Simulation summary

We ran MS-PBEl on the (010) surface of ZnSr₂NAs (space group P2₁/m, #11) (4.0 Å film) and found that its E_vac − E_VBM is 2.88 eV.
We ran vdW-DF2 on the (010) surface of AlGa₂PAs₂ (space group Imm2, #44) (7.9 Å film) and found that its E_vac − E_VBM is 5.30 eV.
We ran r²SCAN+D4 on a sheet of AsSeCl (space group P63mc) (1 layer) (remark: doubtful) and found that its E_vac − E_VBM is 7.04 eV.
When an isolated sheet of AsSe₂ (space group C2, #5) (2 layers) is calculated with HSE06+D3 (remark: doubtful), the E_vac − E_VBM is 5.68 eV.
We ran PBEsol on a (100) film of HgZnS2 (about 10 Å thick (on the ordered crystal's own axes)) and found that its E_vac − E_VBM is 5.79 eV.
We ran r²SCAN+D3(BJ) on a sheet of MoSSe (space group Pmmn) (1 layer) and found that its E_vac − E_VBM is 5.81 eV.
When the (010) surface of ZnHgBe₂Se₄ (space group Cm, #8) (5.8 Å film) is calculated with HSE06, the E_vac − E_VBM is 6.32 eV.
When the (100) surface of In4AlP4Sb (space group Imm2) (8.4 Å film) is calculated with PBEsol, the E_vac − E_VBM is 4.65 eV.
We ran r2SCAN on the (110) surface of MnAgBr₃ (space group C2/m, #12) (11.5 Å film) and found that its E_vac − E_VBM is 6.76 eV.
When the (112̄0) surface of corundum-type Ga₂O₃ (10.0 Å film) is calculated with HISS, the E_vac − E_VBM is 8.91 eV.
When the (112̄0) surface of Hg₂Cd₂STe₃ (space group R3m, #160) (11.2 Å film) is calculated with PBEsol, the E_vac − E_VBM is 5.17 eV.
When an isolated sheet of ordered SnS₁.₅Se₀.₅ (space group P1̄, #2) (2 layers) is calculated with rVV10, the E_vac − E_VBM is 6.57 eV.